compound	case	theory	remark	stable net charge for a Fermi energy anywhere between the band edges of the WSe2 monolayer [e]
dangling bond on an O atom bonded to two Hf, near the interface between amorphous HfO2 and 1L WSe2	distance from interface 1 into the amorphous HfO2: 1.6 Å	HISS	one site in one model; shallow levels aren't counted	-1